Computed values

| compound | system | theory | remark | C_Q(¹¹⁵In) [MHz] | asymmetry ηQ of the quadrupole coupling tensor |
|---|---|---|---|---|---|
| reduced-density amorphous InGaZnO₄ (ρ = 5.24 g cm⁻³) | In atom (bonded to 6 O; 3.08 Å from the defect) at interstitial H (charge +1; as a hydroxyl; nearest metals Ga at 2.4 Å, Zn at 2.4 Å, In at 3.1 Å, Ga at 3.3 Å and Ga at 3.3 Å) | DFT-r2SCAN | such values missed their lab check, which had only other elements; a learned potential made the glass | -198 | 0.86 |